Computed values

C10H12N2O2S (P-1) by r²SCAN+rVV10 => shortest H–N bond length 1.02 Å, shortest C–H bond length 1.08 Å, shortest C–O bond length 1.22 Å, shortest C–N bond length 1.33 Å, d_NN(C–C) 1.39 Å, shortest C–S bond length 1.68 Å
Ca-La-Pd compound Ca4LaPd5 (P4/mmm) by r²SCAN => hyperbolic window width 0.00 eV, ⟨ε_2^inter⟩ (800–2500 nm) 36
sodium indium chloride Na5InCl8 (Cmmm) by r²SCAN+rVV10 => calculated smallest direct gap 4.41 eV
CsAuBr2Cl (I4/mmm) by r²SCAN+rVV10 shifted to the HSE06 gap => direct absorption edge (α = 10 μm⁻¹) 0.85 eV, ideal solar cell efficiency for a 0.5 μm thick absorber with direct absorption only 24.1 %
Na-Pd-Au compound Na6PdAu2 (R-3m) by r²SCAN => calculated E_g (with SOC) 0.00 eV
lithium indium oxide Li8InO6 (R-3) by r²SCAN => absorption cross section per particle volume (C_abs/V) for a small sphere immersed in water, 400 to 700 nm 5.3 μm²/μm³, absorption cross section per particle volume (C_abs/V) for a small sphere immersed in water, 700 to 1350 nm 18 μm²/μm³
LiLa2TcO6 (P21/c) by HSE06 => calculated smallest direct gap 1.52 eV
Ta-Pd-Pt compound TaPd5Pt6 (Immm) by r²SCAN => ħω_p 4.08 eV, rms electron group velocity at E_F 3.00 ×10⁵ m/s, resistivity–mean free path product (ρλ) 10.4 ×10⁻¹⁶ Ω m², lowest free-carrier plasma energy 3.88 eV, ω_p,max 4.31 eV, ρ_0λ along the best axis 9.13 ×10⁻¹⁶ Ω m²
Ba-Ag-Zn compound Ba2AgZn2 (Amm2) by r²SCAN => formation energy from the elements -0.2 eV/atom
Hf2Co5B4 (Fmmm) by r²SCAN => electric field gradient (EFG) V_zz at hafnium nuclei 8.59 ×10²¹ V/m², EFG asymmetry parameter η at the Hf site 0.42, magnitude of C_Q(Hf) 700 MHz, highest Hf NQR frequency 147 MHz, electric field gradient (EFG) V_zz at boron nuclei 1.06 ×10²¹ V/m², EFG asymmetry parameter η at the B site 0.81
calcium gallium germanide Ca8GaGe2 (C2/m) by r²SCAN => ħω_p 1.69 eV, rms electron group velocity at E_F 3.12 ×10⁵ m/s, resistivity–mean free path product (ρλ) 59.4 ×10⁻¹⁶ Ω m², lowest free-carrier plasma energy 1.12 eV, ω_p,max 1.97 eV, ρ_0λ along the best axis 48.0 ×10⁻¹⁶ Ω m²
tantalum molybdenum gallium carbide TaMoGaC (P-3m1) by r²SCAN => volume 14 Å³/atom
potassium calcium cadmium antimonide K2CaCdSb2 (P-4m2) by r²SCAN+rVV10 => m_e* 0.16 m_e
chromium thorium selenide CrThSe3 (Pnma) by r²SCAN => shortest Cr–Se bond length 2.54 Å, shortest Th–Se bond length 2.92 Å
vanadium gallium carbide V3GaC (Cmcm) by r²SCAN => occupation n_2p per C atom 3.3, DOS-weighted average of E − E_F over occupied C 2p states -4.52 eV
AcZnPuO6 (P312) by r²SCAN => hull distance 49 meV atom⁻¹, cohesive energy per atom 5.41 eV/atom, mass density 7.73 g/cm3, formation enthalpy with spin-orbit coupling -2.670 eV/atom
rubidium americium tantalum oxide Rb2AmTa2O7 (I4/mmm) by r²SCAN => ħω_p 0.72 eV, rms electron group velocity at E_F 1.10 ×10⁵ m/s, resistivity–mean free path product (ρλ) 148 ×10⁻¹⁶ Ω m², lowest free-carrier plasma energy 0.01 eV, ω_p,max 0.89 eV, ρ_0λ along the best axis 98.5 ×10⁻¹⁶ Ω m²
strontium silver fluoride SrAgF4 (I4_1/a) by r²SCAN => G 20.4 GPa, Young's modulus 54.4 GPa, ν 0.33, mass density 5.04 g/cm3, inverse volume compressibility 40.3 GPa, universal elastic anisotropy index 2.4
K2IrCl5·H2O (Pnma) by r²SCAN shifted to the HSE06 gap => refractive index along the a axis at 589 nm 1.74, refractive index n_b at 589 nm 1.81, RI at 589 nm (along c) 1.79
Sr2Au3Ga5 (Ibam) by r²SCAN => average volume of strontium atoms by Bader partitioning 18.9 Å³, average volume of gold atoms by Bader partitioning 27.3 Å³, average volume of gallium atoms by Bader partitioning 18.4 Å³
Sc-Pt-Zn compound Sc2PtZn3 (Fmmm) by r²SCAN => mean Bader charge on scandium atoms 1.58 e, mean Bader charge on platinum atoms -1.77 e, mean Bader charge on zinc atoms -0.46 e
cesium barium cobalt fluoride CsBa2Co2F11 (I-4m2) by r²SCAN+U => in-plane electron effective mass m*_ab 42 m_e
Y-Cu-Sn compound YCu2Sn2 (P2_1/m) by r²SCAN => real part of the dielectric constant at a wavelength of 633 nm -0.62, imaginary part of the relative permittivity at 633 nm 22
La-Y-Ni-Cu compound LaYNiCu (Amm2) by r²SCAN => mean Bader charge on lanthanum atoms 1.14 e, mean Bader charge on yttrium atoms 1.48 e, mean Bader charge on nickel atoms -1.36 e, mean Bader charge on copper atoms -1.26 e
DyZnIn (P63/mmc) by r²SCAN => L* 71, CIE a* 4, b* value -1, C* 4
Fe2OF3 (Imma) by r²SCAN+U => magnetic moment 0.2 Bohr magnetons per atom
aluminum titanium oxide Al2TiO5 (Cmc2_1) by r²SCAN shifted to the HSE06 gap => static refractive index n(0) 1.91, high-frequency dielectric constant 3.64, 589 nm refractive index 1.95, double refraction at long wavelengths 0.064, 589 nm birefringence 0.072, Abbe's number 34 [expt.: Al2TiO5 (orthorhombic, Cmcm): refractive index = 1.98 (at 589 nm, least principal value)]
Nb2Ni9Ag (P4/mmm) by r²SCAN => orbital-resolved DOS at E_F for Nb 4d (eV⁻¹ per Nb atom) 0.22, orbital-resolved DOS at E_F for Ni 3d (eV⁻¹ per Ni atom) 0.23, orbital-resolved DOS at E_F for Ag 4d (eV⁻¹ per Ag atom) 0.13
In14BiSb (Amm2) by r²SCAN => volume 28 Å³/atom
lithium manganese oxide Li5Mn3O8 (P1) by r²SCAN+U => magnetic moment 0.0 Bohr magnetons per atom
CuZn(SeO3)2 (P2_1/c) by r²SCAN+U => mean combined spin moment of each Cu atom and the polarization it induces 1 μ_B
uranium plutonium fluoride UPu2F8 (C2/m) by HSE06 => maximum absolute local magnetic moment on Pu (atomic-sphere integration) 4.76 μ_B, maximum absolute local magnetic moment on U (atomic-sphere integration) 2.47 μ_B